PBEsol gives nickel at the palladium position (Ni_Pd) in Pd2Pt3 in C2/m, no. 12 (1 in 12) a net spin moment of the cell of 0.005 μB and a largest spin moment on one atom of 0.002 μB. SevenNet-0+D3(BJ) (machine-learned potential) predicts that Sn2SiGeO8 in Pmmm, no. 47 has an elastic Debye temperature of 623.0 K. PET-MAD-S 1.6+D3(BJ) (machine-learned potential) gives GaInSe2 in P63mc, no. 186 a volume of 27 Å³/atom. r2SCAN+D3(BJ)-ATM gives the neutral aluminum vacancy (V_Al) in AlGa3N2P2 in Cm, no. 8 (32-atom cell, from the pure elements) (remark: doubtful: it includes the strain energy of another functional's geometry) a formation energy of 4.4 eV. r2SCAN gives Pb4Te3Se in Pm-3m, no. 221 (remark: doubtful: the cell and its end members may not have kept one structure) an energy of mixing from PbTe and PbSe in the Fm-3m structure of 24.52 meV/atom. vdW-DF-C09 predicts that carbon at the nitrogen position (C_N) (site 2 of 5) in Ga6N5P in P3m1, no. 156 (1 in 15) has a density of states within about 0.4 eV of the Fermi level of 0.038 states/eV per atom. RPBE predicts that MgZnSnGeO6 in R3 has a mean electron effective mass of 0.24 m_e. r2SCAN+D3(BJ) predicts that arsenic at the sulfur position (As_S) (site 1 of 3) in ZrHf2S6 in P-3m1, no. 164 (1 in 24) has a lattice constant a of 3.642 Å, a lattice constant c of 17.56 Å, a mean distance from the doped site to its 3 nearest neighbours of 2.695 Å and a change in volume per atom of -0.295 %.